DFT results

crystal & space group & functional & result \\
\hline
PdPtGeSi & #6 & DFT (PBEsol) & average nearest-neighbor distance around Pt (CN = 10) 2.691 Å; average nearest-neighbor distance around Pd (CN = 10) 2.694 Å \\
Co4IrPtNi2Si8 & #8 & DFT (PBEsol) & average nearest-neighbor distance around Pt (CN = 10) 2.570 Å; average nearest-neighbor distance around Ir (CN = 10) 2.548 Å \\
Pt4GeSi3 & Pm & DFT (PBE) & average nearest-neighbor distance around Pt (CN = 10) 2.718 Å \\
ordered NiPtGe0.5Si1.5 & #6 & DFT (PBE) & average nearest-neighbor distance around Pt (CN = 10) 2.630 Å; average nearest-neighbor distance around Ni (CN = 10) 2.621 Å \\
CoPtRhCuAl8 & #65 & DFT (PBE) & average nearest-neighbor distance around Pt (CN = 10) 2.612 Å \\
ordered PdPtGe0.5Si1.5 & #6 & DFT (PBEsol) & average nearest-neighbor distance around Pt (CN = 10) 2.672 Å; average nearest-neighbor distance around Pd (CN = 10) 2.675 Å \\